{"compound": "gaseous Ti(NCO)(OMe)3", "system": "name: (isocyanato)trimethoxotitanium", "method": "ωB97X-D3(BJ)", "Hirshfeld atomic charge of Ti [e]": 0.69, "Hirshfeld charge on the isocyanato ligand [e]": -0.32, "net charge of each methoxo ligand from Hirshfeld analysis [e]": -0.12}
{"compound": "gaseous TiH3⁻", "system": "triplet, anion of: titanium trihydride", "method": "ωB97X-D3(BJ)", "Hirshfeld atomic charge of Ti [e]": -0.12, "Hirshfeld (stockholder) charge of each H atom [e]": -0.29, "Hirshfeld spin on Ti": 1.97, "lowest Hirshfeld atomic spin density among the H atoms": 0.00, "maximum Hirshfeld spin population ρ_s(H)": 0.02}